Zr2FeSb2 in Pmn2_1 by r2SCAN meta-GGA => enthalpy of formation -0.61 eV/atom
Cs3LiPb5 in I4mm by r2SCAN with spin-orbit coupling => energy gap from the r2SCAN meta-GGA with spin-orbit interaction 0.58 eV
CsBi2F7 in Fm-3m by r2SCAN meta-GGA => volume per atom 18.8 Å³ per atom
Gd2HfTaN4 in P2/m by DFT (PBE) => B0 215 GPa
NiFe2VO6 in Pc by r2SCAN meta-GGA => enthalpy of formation -1.84 eV/atom
LiCoFe4O8 in Cm by r2SCAN+U => energy gain of the FM state over the most stable alternative spin configuration -123.6 meV per magnetic atom
LiPt2Zn in P4/mmm by r2SCAN meta-GGA => volume per atom 13.3 Å³ per atom
CaCu5-type lanthanum pentanickel by DFT (PBE) => net magnetization 0.24 Bohr magnetons per atom
KInAt4 in I4_1/a by r2SCAN meta-GGA => volume per atom 49.6 Å³ per atom
Al3B2P5O20 in P1 by r2SCAN meta-GGA => volume per atom 12.9 Å³ per atom
FeCoNi2Al4 in P4/mmm by r2SCAN meta-GGA => net magnetization 0.00 Bohr magnetons per atom
Na2CuMnCl6 in P2_1/c by r2SCAN+rVV10 => energy gain of the FM state over the most stable alternative spin configuration -7 meV per magnetic atom
La2CoCrO6 in Fm-3m by r2SCAN meta-GGA => net magnetization 0.00 Bohr magnetons per atom
CaZrF6 (calcium hexafluorozirconate) in Ia-3 by r2SCAN0 => volume per atom 13.8 Å³ per atom
NiMn2N2 in I4/mmm by r2SCAN meta-GGA => volume per atom 9.7 Å³ per atom
K2NiFeO4 in I-4 by r2SCAN+U => net magnetization 0.25 Bohr magnetons per atom
K2Cu2HfS4 in C222 by r2SCAN+rVV10 => volume per atom 22.4 Å³ per atom
La2Be2O5 in C2/c by HSE06 hybrid DFT => theoretical energy gap 5.67 eV
orthorhombic MnCoGe by r2SCAN meta-GGA => volume magnetization μ0M 1.20 T, abs(P(EF)) 85 % [measured: saturation moment per atom = 1.38 μB (TiNiSi type)]
MnSbSe2I in C2/m by r2SCAN+rVV10 => ρ 5.68 g/cm^3, formation energy with respect to competing phases -2 meV per atom, cohesive energy (E_coh) 3.22 eV/atom
ZrCo2Be2 in I4/mmm by r2SCAN meta-GGA => enthalpy of formation -0.22 eV/atom
NaMnCrO4 in Imma by r2SCAN+U => volume per atom 10.9 Å³ per atom
K2Ca(CO3)2 in R-3m by r2SCAN meta-GGA => net magnetization 0.00 Bohr magnetons per atom
Ba2PdO2Cl2 in I4/mmm by r2SCAN meta-GGA => ρ 5.53 g/cm^3, formation energy with respect to competing phases 37 meV per atom, cohesive energy (E_coh) 4.62 eV/atom